Computed values

In2Au3Sb(010) slab (C2/m), thickness t = 7.9 Å / GGA-PBE (remark: doubtful: it includes the strain energy of another functional's geometry) / γ_surf 0.3 J/m^2
VTeSe (P3m1), sheet, 2 layers / DFT-LDA / net magnetic moment μ 0.2 Bohr magnetons per atom